First-principles data

| formula | system | theory | remark | result |
|---|---|---|---|---|
| Ga vacancy near the interface of Si₃N₄ on the polar faces of Al₀.₂₅Ga₀.₇₅N | 5.8 Å into the Al0.25Ga0.75N from interface 1, the metal face, (0001), of Al0.25Ga0.75N against Si3N4, at a site bonded to 4 N | hybrid DFT (HSE06) | one site in one model; this method missed its lab check | isotropic hyperfine coupling constant A_iso of the 14N nucleus with the most spin density, charge state -2 37.9 MHz |
| Si dangling bond with three N back-bonds and added SH near the Si₃N₄ interface on the polar faces of GaN | 5.1 Å into the amorphous Si3N4 from interface 2, the N face, (000-1), of GaN against Si3N4 | hybrid DFT (HSE06) | one site in one model; the defect moves or rebonds away from this site; this method missed its lab check | isotropic hyperfine coupling constant A_iso of the 14N nucleus with the most spin density, charge state +1 28.9 MHz |